DFT results

| Formula | Symmetry | System | Functional | Remark | Result | measured |
|---|---|---|---|---|---|---|
| alpha-Zr | P63/mmc | (11-22) surface | DFT-r2SCAN | - | vacuum work function 3.5 eV | Zr (P63/mmc): work function 4.05 eV (thermionic) |
| (301)-oriented tetragonal pentamolybdenum trisilicide surface | I4/mcm | - | DFT-r2SCAN | - | E_surf 2.6 J/m2 | - |
| (111)-oriented TmZrGe4 surface | Amm2 | - | DFT-r2SCAN | - | E_surf 1.3 J/m2 | - |
| germanium monosulfide | I4/m | - | DFT-HSE06 | - | calculated bandgap 0.8 eV | GeS (Pnma): band gap 1.77 eV (298 K) |
| Ca2NiV2O9 | P-1 | - | r2SCAN+U | the magnetic order is undecided | largest local moment 1.09 Bohr magnetons; magnetic polarization J 0.07 T; FM stabilisation energy against the most favourable competing order 0.0 meV per magnetic atom | - |
| CaAg3HfTa3O12 | R3c | - | DFT-r2SCAN | - | magnetic moment per atom 0.0 Bohr magnetons per atom | - |
| Na2GeHTe3O12F | Cm | - | DFT-r2SCAN | - | magnetic moment per atom 0.0 Bohr magnetons per atom | - |
| AgRhP2O7 | P21/c | - | r2SCAN+D4 | - | G 47 GPa; modulus of elasticity 116 GPa | - |
| CsAgTe | P213 | - | DFT-r2SCAN | - | ρ_calc 5.36 g cm⁻³; cohesive energy 2.70 eV/atom | - |
| Re3MnIr4 | Pmm2 | - | r2SCAN, from the Fermi surface | - | direction-averaged plasma frequency 3.37 eV | - |
| HgBe3Te4 | P63mc | (11-20) surface | r2SCAN+rVV10 | - | E_surf 0.4 J/m2 | - |
| Th3Os4Si4 | I-43m | - | DFT-r2SCAN | - | G 73 GPa; modulus of elasticity 194 GPa | - |
| Ca7Ti8TcO24 | Pmm2 | - | DFT-r2SCAN | - | largest local moment 2.34 Bohr magnetons; magnetic polarization J 0.08 T | - |
| CaPd9Hg2 | I4/mmm | - | DFT-r2SCAN | - | bulk modulus B_0 138 GPa | - |
| ordered In0.875Al0.125As | P-42m | - | r2SCAN+rVV10 | - | ρ_calc 5.42 g cm⁻³; energy relative to competing phases 4 meV/atom; cohesive energy 3.31 eV/atom | - |
| (100)-oriented CuAl5O8 surface | F-43m | - | DFT-r2SCAN | - | valence band maximum below the vacuum level 3.1 eV | - |
| GeSi39C40 | P3m1 | - | DFT-r2SCAN | - | ρ_calc 3.29 g cm⁻³; energy relative to competing phases 28 meV/atom; cohesive energy 6.40 eV/atom | - |
| Pt2SnTe3 | C2/m | - | DFT-r2SCAN | - | enthalpy of formation -0.4 eV/atom | - |
| Zn3Ni2F14 | R-3 | - | r2SCAN+rVV10 | - | magnetic moment per atom 0.0 Bohr magnetons per atom | - |
| (001)-oriented SrNd2Ga2O7 surface | Cmcm | - | DFT-r2SCAN | - | E_surf 1.4 J/m2 | - |
| antimony triselenide | R-3m | - | HSE06+D3 | - | magnetic moment per atom 0.0 Bohr magnetons per atom | - |
| BaThSc2IrGeN | P4/nmm | - | DFT-r2SCAN | - | surface energy of the most stable facet and termination 0.21 J/m2; WF of the most easily formed facet in its most stable termination 1.51 eV | - |
| Sr3Zr2NbN6 | C2/m | - | r2SCAN+rVV10 | - | G 125 GPa; modulus of elasticity 303 GPa | - |
| Cu2CoGe | Pmmn | - | DFT-r2SCAN | - | enthalpy of formation 0.1 eV/atom | - |
| Ca2BN2H | P21/m | - | DFT-r2SCAN | - | calculated lowest direct bandgap 2.06 eV | - |
| Mg2ZnSeS2 | Cmc21 | - | DFT-HSE06 | - | magnetic moment per atom 0.0 Bohr magnetons per atom | - |
| Zr4Mn3Fe3Co2 | R-3m | - | DFT-r2SCAN | - | enthalpy of formation -0.2 eV/atom | - |
| IrSn2Te | P-3m1 | - | r2SCAN+rVV10 | - | enthalpy of formation -0.2 eV/atom | - |
| Ba3Lu2O6 | I4/mmm | - | the study of doping limits (r2SCAN, against HSE06's band edges) | - | VBM-referenced Fermi energy at the hole-doping limit 0.41 eV; n-type pinning energy below the CBM 0.18 eV | - |
| Na6BaTi8O20 | R-3 | - | r2SCAN+U | - | G 39 GPa; modulus of elasticity 103 GPa | - |
| Rh5Pd2 | R-3m | - | DFT-PBEsol | - | enthalpy of formation 0.0 eV/atom | - |
| manganese metagermanate ilmenite | - | - | r2SCAN+U+rVV10 | - | magnetic moment per atom 0.0 Bohr magnetons per atom | - |